{"formula": "bare W(110)", "case": "surface W atom (bonded to 10 W, and to Cl of the adsorbate; level with the adsorbate-free surface's top heavy atom; one of 4 alike) beside reacted AlCl3 (split into AlCl (on W) and 2 × Cl (on W)), coverage 0.88 per nm²", "xc": "r2SCAN ΔSCF on r2SCAN+rVV10 geometries", "remark": "its lab check passed, but had no case like this; other products may be lower", "W 4f7/2 XPS peak position on a Fermi-referenced binding-energy scale calibrated with one measured line [eV]": 31.24, "XPS chemical shift of W 4f7/2 from the substrate component [eV]": -0.15, "W 4f7/2 XPS shift due to initial-state effects, measured from the substrate's own peak [eV]": 0.01, "final-state component of the W 4f7/2 CLS (referenced to the substrate line) [eV]": -0.16}